Computed values

rock-salt LaAs in Fm-3m (-1% biaxial strain in the (001) plane) was studied in DFT-PBEsol (remark: doubtful), where its density of states within about 0.2 eV of the Fermi level equals 0.120 states/eV per atom.

ZrSiN2O in Cc was studied in mBJ, where its electron effective mass equals 2.53 electron masses.

MoWO6 in Imma (uniaxially strained by +0.5% along [010]) was studied in DFT-r2SCAN, where its energy relative to the unstrained cell equals 0.464 meV/atom and its uniaxial stress, positive in tension equals 2.334 GPa.

ZnCdO2 in P3m1 was studied in DFT-HSE06, where its calculated band gap equals 1.2 eV.

WTi in Pm-3m (uniaxially strained by -1.2% along [111]) was studied in PW91, where its density of states within about 0.2 eV of the Fermi level equals 1.682 states/eV per atom and its mean Fermi velocity equals 4.419 10⁵ m/s.

Ga2In2N3Sb in Pm was studied in DFT-PBEsol, where its density equals 6.736 g/cm³, its mean distance to the nearest neighbour equals 2.122 Å, its lattice constant a equals 4.953 Å, its lattice constant b equals 3.331 Å, its lattice constant c equals 7.966 Å and its β of the conventional cell equals 92.01 °.

Within SevenNet-l3i5 (machine-learned potential), WTa3N4 in Imm2 (+1% (010) biaxial strain) is found to have a volume of 11 Å³ per atom.

hexagonal La2O3 in P-3m1 (under 3 GPa) was studied in rSCAN, where its calculated smallest direct gap equals 4.377 eV. Experiment gives La2O3 (C-form, Ia-3) an optical gap of 5.6 eV (film, onset of strong absorption, UV absorption edge).